{"compound": "Bi2O2Se(101) (I4/mmm) covered by PtIn2(111) (Fm-3m)", "method": "r2SCAN+rVV10 with HSE06 band edges", "remark": "this method failed a lab check: a barrier's change between two metals on one substrate", "Schottky barrier to the conduction band [eV]": -0.370, "Schottky barrier to the valence band [eV]": 1.32}
{"compound": "SrSb2O6(10-12) (P-31m)/ZnGa2S4(100) (I-4) heterojunction", "method": "r2SCAN+rVV10 with HSE06 band edges", "Ev(SrSb2O6) - Ev(ZnGa2S4) [eV]": -2.36, "Ec(SrSb2O6) - Ec(ZnGa2S4) [eV]": -1.08}
{"compound": "BiOCl(001) (P4/nmm)/PbTi3O7(001) (P2_1/m) heterojunction", "method": "r2SCAN+rVV10 with HSE06 band edges", "Ev(BiOCl) - Ev(PbTi3O7) [eV]": -0.959, "Ec(BiOCl) - Ec(PbTi3O7) [eV]": -0.882}
{"compound": "MgAl2O4(110) (Fd-3m) covered by Mo(100) (Im-3m), lattice match 3", "method": "r2SCAN+rVV10 with HSE06 band edges", "remark": "this method failed a lab check: a barrier's change between two metals on one substrate", "Schottky barrier to the conduction band [eV]": 2.91, "Schottky barrier to the valence band [eV]": 4.36}
{"compound": "GaAs0.75Sb0.25/AlAs heterojunction, coherently strained to (001)-oriented In0.02Al0.98As", "method": "HSE06 + SOC", "Ec(AlAs) - Ec(GaAs0.75Sb0.25) [eV]": 0.0944, "Ev(GaAs0.75Sb0.25) - Ev(AlAs) [eV]": 0.960, "calculated bandgap of GaAs0.75Sb0.25 [eV]": 0.925, "calculated bandgap of AlAs [eV]": 1.98}
{"compound": "monoclinic Mg2Pd2Si", "space_group": "C2/c, No. 15", "method": "DFT-r2SCAN", "formation energy per atom [eV/atom]": -0.6}
{"compound": "YSi(001) (Cmcm)/NaCl(100) (Fm-3m) stack, lattice match 2", "method": "r2SCAN+rVV10", "remark": "this method failed a lab check: work of separation", "separation work [J/m2]": 0.567}
{"compound": "Lu2HfTi3Ga3N3", "space_group": "Cm", "method": "DFT-r2SCAN", "density [g/cc]": 8.75, "energy above the convex hull of competing phases [meV per atom]": 37, "atomization energy per atom [eV/atom]": 5.64, "DOS at EF [per eV per atom]": 0.41}
{"compound": "monolayer α-In2Se3 (octahedral In down)/TaS2", "method": "r2SCAN+rVV10 with HSE06 band edges", "remark": "this method failed a lab check: a barrier's change between two contacts, against spectra", "Schottky barrier to the conduction band [eV]": 0.656, "Schottky barrier to the valence band [eV]": 0.882}
{"compound": "Sr on Cd2SeTe(001)", "method": "r2SCAN with HSE06 band edges", "remark": "this method failed a lab check: a barrier's change between two contacts on one III–V crystal; this method failed a lab check: a barrier's change between two nitrides or other such compounds on Si or Ge", "Schottky barrier to the conduction band [eV]": -0.0897, "Schottky barrier to the valence band [eV]": 1.19}
{"compound": "orthorhombic Ti3GaC", "space_group": "Cmcm, No. 63", "method": "DFT-r2SCAN", "bulk elastic modulus [GPa]": 157}
{"compound": "I-42d CuGaSe2(103) on I-42m Cu2CdGeSe4(103)", "method": "r2SCAN+rVV10", "separation work [J/m2]": 1.27, "d_min (film–substrate) [Å]": 2.38, "dipole potential step across the interface [eV]": 0.542}